Computed values

Task: estimate the r²SCAN result for the 18 In atoms in indium zinc oxide (amorphous, 1 In per 3 Zn) (quenched structure 3, no defects) (remark: not checked against measurements; a learned potential made the glass).
Answer: average initial-state In 1s binding energy shift of the 10 atoms coordinated by 5 O, relative to the average over all In atoms 0.12 eV and average initial-state In 1s binding energy shift of the 8 atoms coordinated by 6 O, relative to the average over all In atoms -0.15 eV

Task: estimate the r²SCAN result for the 24 In atoms in amorphous InGaZnO4 (defect-free, quenched sample 7) (remark: not checked against measurements; a learned potential made the glass).
Answer: average initial-state In 1s binding energy shift of the 12 atoms coordinated by 5 O, relative to the average over all In atoms 0.10 eV and average initial-state In 1s binding energy shift of the 10 atoms coordinated by 6 O, relative to the average over all In atoms -0.10 eV

Task: estimate the r²SCAN result for the 32 In atoms in amorphous In-Ga-Zn oxide (In:Ga:Zn = 4:2:3) (defect-free, quenched sample 1) (remark: not checked against measurements; a learned potential made the glass).
Answer: average initial-state In 1s binding energy shift of the 14 atoms coordinated by 5 O, relative to the average over all In atoms 0.01 eV and average initial-state In 1s binding energy shift of the 17 atoms coordinated by 6 O, relative to the average over all In atoms -0.03 eV

Q: What does r²SCAN give for the 12 In atoms in amorphous multicomponent oxide with In, Ga and Zn cations in a mole ratio of 1:3:2 (quenched structure 1, no defects) (remark: not checked against measurements; a learned potential made the glass)?
A: The average initial-state In 1s binding energy shift of the 8 atoms coordinated by 5 O, relative to the average over all In atoms is 0.03 eV and the average initial-state In 1s binding energy shift of the 3 atoms coordinated by 6 O, relative to the average over all In atoms is -0.09 eV.